At the r²SCAN on HSE06 geometries level, Pt at the Al position (Pt_Al) in wurtzite aluminum nitride in P63mc, hexagonal (charge 0, spin 3/2, about C3v symmetry, nucleus: Al with 4 N at 1.89 to 1.91 Å, 5.02 Å from the atom with the most spin) shows a quadrupole coupling eQVzz/h of ²⁷Al of 2.30 MHz and a net spin on the atom (in its Voronoi cell) of 0.004 electrons.